Calculated properties

When AlSb (F-43m) with Cd on 3.12% of the Al sites (5.4×10²⁰ cm⁻³) (periodic array of neutral dopants, at the undoped r2SCAN+rVV10 lattice, no spin-orbit coupling) is calculated with TASK on r2SCAN geometries (remark: not checked against measurements), the shift on doping of the lowest level into which the valence band edge splits is -0.572 eV, the spectral weight of the lowest level into which the valence band edge splits is 8 %, the shift on doping of the second-lowest level into which the valence band edge splits is 0.120 eV and the spectral weight of the second-lowest level into which the valence band edge splits is 90 %.

We ran HSE06 on r2SCAN geometries on SiGe (space group F-43m) doped with 7.3×10²⁰ cm⁻³ Zn occupying 3.12% of the Si sublattice (ordered alloy, periodic array of neutral dopants, at the undoped r2SCAN lattice, no spin-orbit coupling) (remark: not checked against measurements) and found that its shift on doping of the lowest level into which the valence band edge splits is -0.641 eV, its spectral weight of the lowest level into which the valence band edge splits is 17 %, its shift on doping of the second-lowest level into which the valence band edge splits is 0.314 eV and its spectral weight of the second-lowest level into which the valence band edge splits is 82 %.

We ran r2SCAN on r2SCAN+rVV10 geometries on HfS2 (P-3m1) with As on 2.08% of the S sites (6.2×10²⁰ cm⁻³) (bulk layered crystal, periodic array of neutral dopants, at the undoped r2SCAN+rVV10 lattice, no spin-orbit coupling) (remark: not checked against measurements; the valence band edge is ill-defined) and found that its shift on doping of the lowest level into which the valence band edge splits (minority spin) is -0.153 eV, its spectral weight of the lowest level into which the valence band edge splits (minority spin) is 45 %, its shift on doping of the second-lowest level into which the valence band edge splits (minority spin) is 0.045 eV, its spectral weight of the second-lowest level into which the valence band edge splits (minority spin) is 22 %, its shift on doping of the third-lowest level into which the valence band edge splits (minority spin) is 0.680 eV and its spectral weight of the third-lowest level into which the valence band edge splits (minority spin) is 25 %.

We ran HSE06 on r2SCAN geometries on Ge (Fd-3m) doped with 1.56 at.% substitutional Mn (6.8×10²⁰ cm⁻³) (periodic array of neutral dopants, at the undoped r2SCAN lattice, no spin-orbit coupling, conduction band edge taken at L) (remark: not checked against measurements; its carriers are neither clearly free nor bound; the valence band edge is ill-defined) and found that its shift on doping of the lowest level into which the valence band edge splits (majority spin) is -0.524 eV, its spectral weight of the lowest level into which the valence band edge splits (majority spin) is 33 %, its shift on doping of the second-lowest level into which the valence band edge splits (majority spin) is 0.537 eV and its spectral weight of the second-lowest level into which the valence band edge splits (majority spin) is 65 %.